{"compound": "C₆Cl₄O₂", "space_group": "P2₁/c", "method": "r2SCAN+D3(BJ)", "shortest distance from C to its first shell of neighbours [Å]": 1.212, "longest distance from C to its first shell of neighbours [Å]": 1.486}